Calculated properties

1. SnB2O5 in #14: r2SCAN volume 8.5 Å³/atom
2. Y7Sc4GaN12 in #8: a learned potential, on a structure that the potential relaxed and DFT didn't volume by a learned potential, on a structure that it relaxed and DFT didn't 13.14 Å³ per atom, formation energy by a learned potential, on a structure that it relaxed and DFT didn't -1.762 eV per atom, energy above rivals by a learned potential, on a structure that it relaxed and DFT didn't 131 meV per atom
3. (061) Fe2GeB2 surface in #65: r2SCAN surface energy 0.69 J/m2
4. Cd2SeS in I41/amd: r2SCAN net moment 0.00 μB/atom
5. W9C4 in R32, (01-12) surface: r2SCAN surface energy 3.08 J/m2
6. HfSnO3 in #148: r2SCAN density 6.36 g/cm³, energy above competing phases 119 meV/atom, cohesive energy 6.35 eV/atom
7. Y4Sc3S8 in #166: r2SCAN shear modulus 57 GPa, Young's modulus 140 GPa
8. Ag3PO4 in #218, element: Ag, temperature: 600, vacancies: 0: PET-MAD corrected by r2SCAN, by classical dynamics (remark: an upper limit) log tracer diffusion coefficient of Ag (or its upper limit) at 600 K in the perfect crystal -8.13 log₁₀ of cm²/s, log10 of Ag's ionic conductivity (or its upper limit) at 600 K in the perfect crystal, in dynamics under a potential corrected by DFT -2.77 S/cm
9. Cu2Ga2Al4TeS9 in #1: r2SCAN density 3.46 g/cm³, energy above competing phases 50 meV/atom, cohesive energy 4.07 eV/atom
10. La2YTaO5Se2 in Cmcm: r2SCAN density 6.20 g/cm³, energy above competing phases 1 meV/atom, cohesive energy 6.81 eV/atom
11. GeS in P42/n: r2SCAN+rVV10 net moment 0.00 μB/atom
12. Ni3W7O20 in Cmmm: a learned potential, on a structure that the potential relaxed and DFT didn't volume by a learned potential, on a structure that it relaxed and DFT didn't 10.65 Å³ per atom, formation energy by a learned potential, on a structure that it relaxed and DFT didn't -1.954 eV per atom, energy above rivals by a learned potential, on a structure that it relaxed and DFT didn't 50 meV per atom